Simulation summary

Task: estimate the HISS result for an undercoordinated C atom with three Si neighbours near the interface of 4H-SiC/SiO2 on the polar faces of the 4H-SiC (0.8 Å into the 4H-SiC from interface 2, the C face, (000-1), of 4H-SiC against SiO2, total charge 0, reaction: C• + H2 → C-H + H) (remark: one path at one site in one model; the H2 is bound to the site; the released atom ends up bonded, not free; the same calculation in HSE06 missed its lab check).
Answer: energy of the initial state relative to the neutral dangling bond alone and H2 in the gas 1.13 eV, energy of the final state relative to the neutral dangling bond alone and H2 in the gas 0.03 eV and reaction energy from separated reactants to separated products 0.15 eV

Task: estimate the r2SCAN result for a Si dangling bond (backed by two O and one Si) near the interface of SiO2 on Si0.75Ge0.25(110) strained to Si (1.4 Å into the amorphous SiO2 from interface 1, total charge 0, reaction: Si• + H2 → Si-H + H) (remark: one path at one site in one model; the released atom ends up bonded, not free; the same calculation in HSE06 missed its lab check).
Answer: energy of the initial state relative to the neutral dangling bond alone and H2 in the gas 0.09 eV, energy of the transition state relative to the neutral dangling bond alone and H2 in the gas 0.93 eV, energy of the final state relative to the neutral dangling bond alone and H2 in the gas 0.08 eV and reaction energy from separated reactants to separated products 0.85 eV

Q: What does LC-ωPBE give for a Si dangling bond (backed by two O and one Si) near the interface of SiO2 on Si(001) (model 2) (0.9 Å into the amorphous SiO2 from interface 1, total charge 0, reaction: Si• + H2 → Si-H + H) (remark: one path at one site in one model; an end point may not be fully relaxed; the same calculation in HSE06 missed its lab check)?
A: The energy of the initial state relative to the neutral dangling bond alone and H2 in the gas is 0.02 eV, the energy of the transition state relative to the neutral dangling bond alone and H2 in the gas is 0.82 eV, the energy of the final state relative to the neutral dangling bond alone and H2 in the gas is 0.70 eV and the reaction energy from separated reactants to separated products is 0.68 eV.

Q: What does HSE06 give for a silicon dangling bond back-bonded to three silicon atoms near the interface of HfSiO4 with Si(001) (0.6 Å into the Si from interface 1, the upper (001) face of Si against HfSiO4, total charge 0, reaction: Si• + H2 → Si-H + H) (remark: one path at one site in one model; the released atom ends up bonded, not free; this method missed its lab check)?
A: The energy of the initial state relative to the neutral dangling bond alone and H2 in the gas is 0.14 eV, the energy of the transition state relative to the neutral dangling bond alone and H2 in the gas is 1.21 eV and the reaction energy from separated reactants to separated products is 1.11 eV.